With hybrid DFT (HSE06), we obtain for Ti$_{2}$BiKO$_{6}$ (space group P4mm, tetragonal) (remark: doubtful: it relaxed to a cell whose proportions differ from the given one's by over 8%) a calculated smallest direct gap of 4.293 eV. Experimentally, K0.5Bi0.5TiO3 (alloy, P4mm) has an optical gap of 3.01 eV (ceramic, direct, (αhν)^2 plot, UV-visible Tauc plot).

Calculations on Pt$_{5}$Co (space group P4/mmm, tetragonal) with DFT-PBEsol yield an electronic density of states near the Fermi level (within about 0.2 eV) of 1.381 states/eV per atom, a DOS spin polarization near E$_{F}$ of -7.92 %, a modulus of rigidity (Hill average) of 86.12 GPa, a polycrystalline Young's modulus (Hill) of 233.9 GPa, a second-order elastic constant C$_{11}$ of 467.9 GPa and a second-order elastic constant C$_{12}$ of 157.0 GPa.

With DFT (LDA), we obtain for K2CaCl4 (space group C2/m) (+2% biaxial strain in the (010) plane) a volume of 26.4 Å^3/atom.

Calculations on InGa5Te3Se3 (space group Cm) (-1% uniaxial strain along [010]) with rVV10 yield a lowest zone-center optical phonon frequency (negative if imaginary) of 40.63 cm-1.

Calculations on LiAg3I4 (space group I-42m) (+1% biaxial strain in the (001) plane) with PBEsol+D3 yield a calculated smallest direct gap of 2.110 eV.

With DFT (r2SCAN), we obtain for BaSrAuZn (space group R3m) an intrinsic resistivity at 300 K of 47.2 μΩ cm.

With DFT-PBEsol, we obtain for MgGeZn2SO3 (space group Pmm2) a B$_{0}$ of 62 GPa.

Calculations on Si$_{2}$GeP$_{4}$ (space group Imma, orthorhombic) with MACE-MPA-0 (machine-learned potential) yield a polycrystalline shear wave velocity of 3.004 km s⁻¹ and a Θ$_{D}$ (elastic) of 384.1 K.

With hybrid DFT (HSE06), we obtain for Cd$_{2}$HgS$_{2}$Se (space group R3m, rhombohedral) a formation energy from the elements of -0.61 eV/atom.

Calculations on Sc$_{2}$YLa$_{3}$Se$_{3}$S$_{3}$ (space group Cm, monoclinic) with DFT (r2SCAN) yield a mean distance d$_{avg}$ of the 6 nearest atoms from the Sc site of 2.724 angstrom.

Calculations on CdLi$_{2}$GeSe$_{2}$Te$_{2}$ (space group Fmm2, orthorhombic) with DFT-PBEsol yield a calculated smallest direct gap of 0.517 eV.

Calculations on LiIrSe2 (space group P-3m1, No. 164) with DFT (LDA) yield a calculated E$_{g}$ of 0.62 eV.